Computed values

We ran DFT-r2SCAN on the 197Au Mössbauer spectrum of monoclinic intermetallic Ca4MgAu (C2/c, #15) and found that its Au Mössbauer ΔE_Q is 0.56 mm/s, its gold electric field gradient (V_zz) is 5.12 ×10²¹ V/m² and its EFG asymmetry (Au) is 0.41.
We ran r2SCAN+rVV10 on the 193Ir Mössbauer spectrum of orthorhombic potassium tin iridium chloride K3SnIrCl8 (Pmn21, #31) and found that its Ir Mössbauer ΔE_Q is -0.25 mm/s, its iridium electric field gradient (V_zz) is -1.51 ×10²¹ V/m² and its EFG asymmetry (Ir) is 0.67.
We ran DFT-r2SCAN on tetragonal HoBi2O4Br (P4/mmm, #123) and found that its hole effective mass including the polaron correction is 1.8 mₑ.
When tetragonal intermetallic CeMg2Ag4 (I4/mmm, #139) is calculated with DFT-r2SCAN, the average QTAIM charge of Ce is 1.50 e, the average QTAIM charge of Mg is 1.48 e and the average QTAIM charge of Ag is -1.12 e.